{"formula": "Al-doped antipolar orthorhombic Pbca Hf0.5Zr0.5O2 with 12.5% Al on the cation sites and 3.12% charge-compensating O vacancies on the O sites", "case": "-2% biaxial strain relative to the polar phase's (001) plane, lowest-energy orientation for this phase, one Hf14Zr14Al4O62 SQS cell", "xc": "HSE06 on r²SCAN+rVV10 geometries", "remark": "not checked against measurements", "energy relative to the monoclinic film [meV per formula unit]": 58.0}